According to PBEsol, a (100) slab of H2KMnO5P (Pmn2_1) (8.5 Å thick) (remark: not the ground state) has a surface energy of 0.48 J/m². At the r2SCAN level, the neutral calcium vacancy (site 1 of 3) in ordered Sr0.375Ca0.625 (R-3m) (supercell of 32 atoms) shows a mean outward shift of the defect site's first shell of neighbours of -0.003 Å and a largest shift of a host atom of 0.034 Å.